First-principles data

| compound | case | method | remark | result |
|---|---|---|---|---|
| aluminium nitride | complex of B on the Al site and Ca on the Al site (B_{Al}–Ca_{Al}), charge +1, spin 1, about C1 symmetry | PBEsol on HSE06 geometries | - | sum of Al atomic spin populations 0.04 electrons; sum of B atomic spin populations 0.00 electrons; sum of Ca atomic spin populations 0.05 electrons; sum of N atomic spin populations 1.91 electrons |
| corundum (aluminum(III) oxide) | complex of La on the Al site and H at an interstitial site (La_{Al}–H_{i}), charge 0, spin 1/2, about C1 symmetry | DD-PBE0 on HSE06 geometries | this charge is never the stable one | sum of Al atomic spin populations 0.02 electrons; sum of H atomic spin populations 0.67 electrons; sum of La atomic spin populations 0.00 electrons; sum of O atomic spin populations 0.32 electrons |